Simulation summary

tetragonal Ga$_{4}$GeSiS$_{2}$ in I-4, no. 82; r2SCAN meta-GGA (remark: without LO-TO splitting); maximum zone-center phonon frequency (no LO-TO splitting): 398 1/cm
cubic PtGaAl in F-43m, no. 216, wavelength: 633, thickness: 10; r2SCAN meta-GGA; minimum ħω_p over polarizations: 8.34 eV; ratio of the second-largest to the largest principal plasma energy: 1; R(633 nm): 88 %; LSPR quality factor −ε′/ε″ (λ = 633 nm): 3.46; lightness in CIE L*a*b* colour space: 93; CIE a*: -8
monoclinic AsPS$_{3}$ in C2, no. 5; r²SCAN+D4 (remark: without LO-TO splitting); maximum zone-center phonon frequency (no LO-TO splitting): 488 1/cm
trigonal Ge$_{2}$Sb$_{2}$Te$_{5}$; r²SCAN+D4; theoretical density: 6.31 g cm⁻³; signed distance to the hull of all other phases (positive above): 24 meV/atom [measured: density = 6.441 g/cm³ (trigonal, X-ray density)]
LiRuGa2 in Fm-3m; PBEsol with the coupling to phonons; Sommerfeld coefficient: 6.45 mJ/(mol K²)
orthorhombic In$_{3}$P$_{2}$SBr in Pmn2$_{1}$, no. 31; HSE06 hybrid DFT; calculated smallest valence-to-conduction band separation at the same k-point: 1.74 eV
Na3MgPd2Hg4 in P4/mbm, wavelength: 633, thickness: 10; PBEsol, for the best-conducting or the mean polarisation; lowest plasmon excitation energy (polarization-averaged or polarized along the best-conducting direction): 6.44 eV
AuBa2N in P-3m1; r²SCAN+rVV10; theoretical density: 7.38 g cm⁻³; signed distance to the hull of all other phases (positive above): 37 meV/atom; crystal binding energy relative to isolated atoms: 3.95 eV/atom
cubic HfB$_{12}$ in Fm-3m, no. 225; GGA-PBEsol; theoretical density: 5.16 g cm⁻³; DOS at E$_{F}$: 0.10 per eV per atom
CaIr3B4 in P63/m; GGA-PBEsol; net spin moment: 0.0 μB per atom
BiClF2 in P-3m1; HSE06 hybrid DFT; calculated energy band gap: 3.6 eV
trigonal TiSnO$_{3}$ in P-31m, no. 162; r²SCAN with independent particles and HSE06's gap, at 589 nm; double refraction at 589 nm (if that is longer than the direct-gap wavelength): 0.126; refractive index at 589 nm (for photon energies below the direct gap): 2.00
rhombohedral SrBi$_{2}$Te$_{4}$ in R-3m, no. 166; r²SCAN+rVV10; theoretical density: 6.74 g cm⁻³; signed distance to the hull of all other phases (positive above): 38 meV/atom; crystal binding energy relative to isolated atoms: 3.17 eV/atom
hexagonal ordered Na$_{0.5}$Li$_{0.5}$O in P6$_{3}$/mmc, no. 194; r²SCAN+rVV10; net spin moment: 0.0 μB per atom
K2MgPd2 in P4/nmm, wavelength: 633, thickness: 10; r²SCAN, from the optical spectrum; ħω_p (Drude): 3.67 eV
GeBr2 in Pbcn; optB86b-vdW; theoretical density: 4.19 g cm⁻³